{"compound": "rhombohedral sodium barium nitride (NaBa2N)", "space_group": "#160", "method": "r²SCAN, harmonic", "lowest optical phonon at Γ (negative if imaginary) by r2SCAN [cm⁻¹]": 28, "highest phonon at Γ without the LO shift by r2SCAN [cm⁻¹]": 324, "lowest phonon among the waves that double the cell (negative if imaginary) by r2SCAN [cm⁻¹]": 8, "most imaginary phonon (negative, or 0 if there is none) by r2SCAN [cm⁻¹]": 0, "top of the phonon spectrum by r2SCAN [cm⁻¹]": 338, "mean phonon frequency by r2SCAN [cm⁻¹]": 117}